First-principles data

Q: What does GGA-PBEsol give for a single Mo adatom on the Ta(110) surface whose outermost layer is one-quarter Bi (remark: not checked against measurements; the adatom is metastable, as it's lower once it enters or rearranges the surface; it may sink or react before it hops; the adatom is partly embedded, or the surface buckles under it; the added element's arrangement is assumed)?
A: The adatom migration barrier for hopping in the most favourable direction is 1.038 eV.

Q: What does DD-PBE0 on HSE06 geometries give for a pair made of a missing Ga atom and a missing P atom in cubic gallium monophosphide (charge -1, spin 1/2, about Cs symmetry, nucleus: P with 4 Ga at 2.33 to 2.38 Å, 2.33 Å from the atom with the most spin, mean of 2 alike) (remark: this charge is never the stable one)?
A: The site spin magnetisation (Voronoi-cell integration) is 0.031 electrons.

Q: What does BEEF-vdW on rev-vdW-DF2 geometries give for an ordered monolayer of the aminosilane C8H21NSi (O-H* + R-SiMe2(NMe2) → O-SiMe2R* + HNMe2, R = butyl) on OH/NH-terminated β-Si$_{3}$N$_{4}$(0001) (6.0 and 6.0 nm⁻², respectively) (2 molecules per nm², 1 per cell) (remark: not checked against measurements)?
A: The SAM formation energy per molecule vs the unfunctionalized surface and gas-phase precursor (negative if exothermic) is -1.18 eV.

Task: estimate the rev-vdW-DF2 result for Al/Ir-terminated IrAl(110) with adsorbed Al(CH$_{3}$)ClF.
Answer: shortest Al–Ir bond length between adsorbate and surface 2.48 Å, nearest-neighbor distance from adsorbate Al to surface Al 2.86 Å, shortest Cl–Ir bond length between adsorbate and surface 2.54 Å, shortest F–Al bond length between adsorbate and surface 1.88 Å, internal Al-C bond length of the adsorbate 1.95 Å and internal C-H bond length of the adsorbate 1.10 Å

Q: What does PBE0-D3(BJ)//ωB97X-D3(BJ) give for the gas-phase dissociative electron attachment e⁻ + TiCl4(AsH3) → TiCl4⁻ + AsH3 (remark: not checked against measurements)?
A: The thermochemical threshold E$_{th}$(0 K) is -2.72 eV.

Q: What does HSE06 on r2SCAN+rVV10 geometries give for polar orthorhombic (Pca21) HfO2 with Al on 6.25% of the cation sites and compensating vacancies on 1.56% of the O sites ((001) film at -2% biaxial strain, one quasi-random Hf30Al2O63 cell, lowest unconstrained path found for polarization reversal in 32 formula units)?
A: The calculated E$_{gap}$ (at the transition state) is 5.49 eV.

Task: estimate the r²SCAN result for a Zn atom (bonded to 4 O; 2.35 Å from the defect) at interstitial H (charge -1; as a hydroxyl; nearest metals Zn at 2.2 Å, Zn at 2.4 Å, Zn at 2.4 Å, Zn at 2.4 Å and Zn at 2.4 Å) in amorphous InZnO_x (In/Zn = 1/3) (remark: such values missed their lab check; a learned potential made the glass; it may ionize in a larger cell; metals trap two of the electrons, and in HSE06 such forms are almost never as stable as charge +1).
Answer: ⁶⁷Zn C_Q 27.3 MHz and electric field gradient asymmetry parameter 0.22

Q: What does r2SCAN-D4//PBE0-D3(BJ) give for the gas-phase reaction WF5(NiPr2) → WF5 + NiPr2 (remark: not checked against measurements)?
A: The bond dissociation enthalpy, ΔH_298 is 304.2 kJ mol⁻¹.

Task: estimate the ωB97X-D3(BJ) result for the gas-phase ligand exchange InF3 + AlI3 → InF2I + AlFI2.
Answer: In–F bond distance (reacting bond, first reactant) 1.92 Å, Mayer bond order (MBO) of the reactive In–F bond in the first reactant 0.91, q$_{Hirshfeld}$(In) in the first reactant 0.99 e, bond distance d(Al–I) (reactant 2, reacting bond) 2.43 Å, Mayer bond order of the second reactant's reacting aluminum–iodine bond 1.29 and Hirshfeld charge of the aluminum atom in the second reactant 0.35 e

Task: estimate the transition-state theory on rev-vdW-DF2//r2SCAN+rVV10 (no better than guessing on published processes) result for the initial uptake of HfCl4 after the inhibitor 1-hexyne (100 Pa; a layer with a one-molecule gap in each cell wherever it stays) on pair of bare Cu(111) and, as its reference, amorphous SiO$_{2}$ with 4.1 OH/nm² (precursor at 10 Pa) (remark: this method missed its lab check on sticking probabilities; first steps on ideal surfaces, not a film's selectivity; one patch of a glass that a learned potential made; the limits are for a further step that takes 1 s or no time; the slab has a lower form; this approach missed its lab check on selectivity; uptake on Cu(111) may be too low).
Answer: lower bound on log10 of the ratio of uptake rates, Cu(111) to SiO$_{2}$, at 150 °C -8.7 and upper limit of the common logarithm of the uptake rate on Cu(111) divided by that on SiO$_{2}$, 150 °C 0.1

Task: estimate the RPBE on rescaled r2SCAN geometries result for interstitial F diffusion in cubic RuSi (ruthenium monosilicide) in Pm-3m (remark: not checked against measurements).
Answer: activation barrier for 3D migration neglecting zero-point vibrational energy 0.61 eV and E$_{m}$ for 3D diffusion (incl. r2SCAN ZPE) 0.57 eV

Task: estimate the rev-vdW-DF2 result for Ru substituting for one Mo atom at a depth of 0.7 Å in Mo(111) (remark: this method missed its lab check on pure metals).
Answer: substitutional energy of Ru at the Mo site (μ_Ru and μ_Mo from the pure solids) 0.10 eV and segregation energy relative to the equivalent site 5.2 Å below the surface (negative if this site is favored) -0.46 eV

Q: What does r2SCAN+rVV10 give for polar orthorhombic (Pca21) HfO2 with Sn on 3.12% of the cation sites (stress-free, one quasi-random Hf31SnO64 cell, uniform polarization reversal with the polar and spacer layers swapping roles)?
A: The transition-state cell volume normalized per cation site is 35.13 Å3 and the calculated E$_{gap}$ (at the transition state) is 5.04 eV.

Q: What does RPBE give for the interface between bcc Mo(110) and B20-type CoSi(001) (listed from the bottom up, matched at 8:3 surface cells, strained by up to 2.2%, each crystal's close-packed rows turned from the last one's by 10°) (remark: the same calculation in r2SCAN missed its lab check; an idealized interface)?
A: The W$_{ad}$ (CoSi on Mo) is 3.22 J m-2.

Q: What does HSE06 on r2SCAN+rVV10 geometries give for P6_3mc GaN ((0001) film at -1% biaxial strain, lowest unconstrained path found for polarization reversal in 48 formula units) (remark: not checked against measurements)?
A: The polarisation switching barrier is 125.4 meV per formula unit.

Q: What does ωB97M-V//ωB97X-D3(BJ) give for the gas-phase dissociative electron attachment e⁻ + tBuCOOH → (CH3)3CCO + OH⁻ (parent molecule: pivalic acid) (remark: not checked against measurements)?
A: The thermochemical threshold E$_{th}$(0 K) is 2.92 eV.